PdNiCuSn (Pmmm)
functional: r²SCAN
frequency of the lowest Γ-point optical mode (negative values denote imaginary frequencies): 112.0 cm^-1

Nb8CuNi3Ag12 (R-3m)
functional: BEEF-vdW
average DOS within approximately ±0.4 eV of the Fermi level: 1.227 states/eV per atom
degree of spin polarisation around EF: -18.58 %
largest local magnetic moment (spin contribution): 0.689 Bohr magnetons

Cs2SeCl2Br4 (I4/mmm)
functional: HSE06
lattice parameter a: 7.645 angstrom
unit-cell edge length c: 11.01 angstrom
density ρ: 3.796 g/cm3
mean NN distance: 2.796 angstrom

K3AlP2 (C2/c)
functional: r²SCAN
conduction-band effective mass: 0.35 m₀